First-principles data

At the r2SCAN level, Ba2GaSn3 in Cm, monoclinic shows a bulk modulus K of 38 GPa.